DFT results

With r2SCAN+rVV10, we obtain for a wurtzite-phase Zn₀.₆₇Mg₀.₃₃O (0001) layer between two grounded N-terminated MoN (0001) contacts (8 cation layers, cation-ordered alloy with the minority species in zigzag chains, NiAs-structured MoN strained into lattice match with the film, sharp-interface monodomain model) (remark: not checked against measurements; an electrode reconstructed) an εzz at the film center (relative to bulk at the same in-plane lattice) of -0.3 %.
With r2SCAN+rVV10, we obtain for a T-phase (P4mm) BaTiO₃ (001) layer between two grounded Fe (001) contacts (16 cation planes thick, ending in TiO2 below and BaO above, bcc Fe strained to fit the film, abrupt single-domain model, polarized away from the top interface) (remark: not checked against measurements) an εzz at the film center (relative to bulk at the same in-plane lattice) of -0.3 % and a mean out-of-plane polar cation–anion off-centring in the bulk material of 0.14 Å.